Task: estimate the MS-PBEl result for a neutral Y vacancy defect (VY) in LaYO3 (lanthanum yttriate) [P-6m2] (30-atom cell, from the pure elements) (remark: doubtful: it includes the strain energy of another functional's geometry).
Answer: defect formation energy 11.72 eV

Q: What does r2SCAN give for a (11-20) slab of RbNiInCl6 [P312] (6.3 Å film)?
A: The computed E_g is 2.07 eV.